Computed values

formula	symmetry	functional	density of states N(E) averaged over approximately EF ± 0.2 eV [states/eV per atom]
Ta3VRh4 intermetallic	I4/mmm	HSE12s	0.574